DFT results

HSE06 hybrid DFT run on low quartz (SiO2), P substituting for O (P(O)), M_tot = 1 μ_B at q = +2, M_tot = 2 μ_B at q = +1, metastable state at q = +2 (remark: it has rearranged away from the named sites; the spin is unsure; a lower electronic state was found; one vibration describes it poorly; such values missed their lab check) finished: dimensionless Huang–Rhys coupling constant S for the defect relaxing in charge state +2 from its charge +1 geometry = 49, effective mode energy in charge state +2, one-dimensional +2/+1 configuration coordinate = 42 meV, dimensionless Huang–Rhys coupling constant S for the defect relaxing in charge state +1 from its charge +2 geometry = 160, effective mode energy in charge state +1, one-dimensional +2/+1 configuration coordinate = 16 meV, PL band width W(0 K) for electron capture by the +2 state = 0.65 eV